First-principles data

HfTiB4 (Immm) by RPBE (remark: doubtful: it includes the strain energy of another functional's geometry) → TiB2–HfB2 mixing energy (P6/mmm endmembers as reference) 26.60 meV atom⁻¹